Simulation summary

A Li_Mg center in Mg2SiO4 [#36] (Wyckoff position 4a (0, 0.36, 0.17)) was studied in r2SCAN with HSE06 band edges (remark: further charges may be stable), where its unpaired-spin count for q = 0 equals 1 and its unpaired-spin count for q = -1 equals 0.00.

Y on Ce's site in CeHf3O8 [P-1] was studied in r2SCAN with HSE06 band edges, where its unpaired-spin count for q = +1 equals 0.00, its unpaired-spin count for q = 0 equals 1 and its unpaired-spin count for q = -1 equals 0.00.

Within r2SCAN+rVV10 with HSE06 band edges, interstitial Ni in 2H-MoS2 [P63/mmc] (remark: further charges may be stable) is found to have an unpaired-spin count for q = +1 of 1 and an unpaired-spin count for q = 0 of 0.00.

Within r2SCAN with HSE06 band edges, a V_N center in MgCN2 [#194] is found to have an unpaired-spin count for q = +1 of 0.00, an unpaired-spin count for q = 0 of 1, an unpaired-spin count for q = -1 of 0.00 and an unpaired-spin count for q = -2 of 1.

Al on Hf's site in SrHfSi3O9 [P-6c2] was studied in r2SCAN with HSE06 band edges (remark: further charges may be stable), where its unpaired-spin count for q = 0 equals 1 and its unpaired-spin count for q = -1 equals 0.00.

Within r2SCAN with HSE06 band edges, Au on Ge's site in zinc-blende GeSi [F-43m] (remark: further charges may be stable) is found to have an unpaired-spin count for q = 0 of 1, an unpaired-spin count for q = -1 of 0.00 and an unpaired-spin count for q = -2 of 1.

A V_O center in Mg2Mo3O8 [#186] (Wyckoff position 2a (0, 0, 0.08)) was studied in r2SCAN with HSE06 band edges (remark: further charges may be stable), where its unpaired-spin count for q = +1 equals 1 and its unpaired-spin count for q = 0 equals 0.00.

Within r2SCAN+rVV10 with HSE06 band edges, a S_i center in Sr4Se3S [#123] is found to have an unpaired-spin count for q = +1 of 1, an unpaired-spin count for q = 0 of 0.00 and an unpaired-spin count for q = -2 of 0.00.